At the PET-OMAD-S (machine-learned potential) level, MAX-phase Zr$_{2}$InN ((11$\bar{2}$0) plane strained biaxially by -1%) (remark: without LO-TO splitting) shows a highest-frequency Γ mode without LO–TO splitting of 537 cm-1.
At the DFT-r2SCAN level, MgSe2 (R-3m) (+3.6% biaxial strain in the (0001) plane, other dimensions held) shows an energy difference ΔE with respect to the unstrained lattice of 19.91 meV atom⁻¹ and a mean in-plane stress σ$_{∥}$ (positive = tensile) of 3.301 GPa.
At the DFT-PBEsol level, tetragonal Bi1 Hg1 Na1 S4 (I$\bar{4}$) (remark: doubtful: two programs disagree under PBEsol) shows an isotropic aggregate V$_{S}$ of 0.638 km s⁻¹ and a Debye temperature from elastic constants of 69.91 K.
According to DFT-PBEsol, tetragonal Ti3 Zn4 Zr1 (P4mm) has an elastic stiffness coefficient c$_{33}$ of 163.7 GPa, an elastic stiffness coefficient c$_{44}$ of 78.70 GPa, a Poisson's ratio (Hill) of 0.295, a polycrystalline longitudinal elastic wave velocity v$_{l}$ of 5.296 km s⁻¹, an isotropic aggregate V$_{S}$ of 2.855 km s⁻¹ and a Debye temperature from elastic constants of 377.9 K.
At the DFT-PBEsol level, monoclinic Ba2 Bi1 O2 Sb1 Te3 (Cm) shows a G$_{VRH}$ of 20.50 GPa, a modulus of elasticity (Hill average) of 51.51 GPa, a highest zone-center phonon frequency of the computed cell of 540.6 cm-1, an E$_{mix}$ (ref. Ba$_{2}$Bi$_{2}$O$_{2}$Te$_{3}$ and Ba$_{2}$Sb$_{2}$O$_{2}$Te$_{3}$, both C2/m) of -0.320 meV atom⁻¹, a Poisson's ratio (Hill) of 0.256 and a polycrystalline longitudinal elastic wave velocity v$_{l}$ of 3.096 km s⁻¹.
According to TM, trigonal Cd5 Mg1 S2 Te4 (P3m1) (external pressure of 1.5 GPa) has a calculated minimum direct band gap of 0.455 eV.
According to DFT-PBEsol, cubic Ca2 Pd1 Pt1 (Fm$\bar{3}$m) has an enthalpy of formation of -0.73 eV per atom.
At the DFT-r2SCAN level, cubic Mn1 Pb4 (Im$\bar{3}$m) shows a net spin moment of 0.80 Bohr magnetons per atom.